DFT results

Crystal, Case, Functional, Remark, Result
"Ru(0001), with a quarter layer of O in hcp hollows (2×2)", "surface Ru atom (bonded to 9 Ru, and to C of the adsorbate; 1.1 Å below the adsorbate-free surface's top heavy atom) beside reacted W(CO)6 (split into C5O5W (on Ru) and CO (on Ru)), coverage 0.99 per nm²", PBEsol ΔSCF on r2SCAN+rVV10 geometries, "its lab check passed, but had no case like this; other products may be lower", Ru 3d5/2 core-electron binding energy (CEBE) from EF on a scale anchored to one measured line 279.80 eV; binding energy offset of the ruthenium 3d5/2 photoemission peak from the substrate's own peak -0.19 eV
bare RuAl (110) substrate, "surface Ru atom (bonded to 6 Al and 4 Ru, and to O and C of the adsorbate; 0.1 Å above the adsorbate-free surface's top heavy atom; one of 2 alike) beside reacted Mo(CO)6 (split into C5MoO5 (on Al and Ru) and CO (on Al and Ru)), coverage 1.00 per nm²", PBEsol ΔSCF on r2SCAN+rVV10 geometries, "its lab check passed, but had no case like this; its calibration, in a metal, may not carry over; other products may be lower", Ru 3d5/2 core-electron binding energy (CEBE) from EF on a scale anchored to one measured line 278.91 eV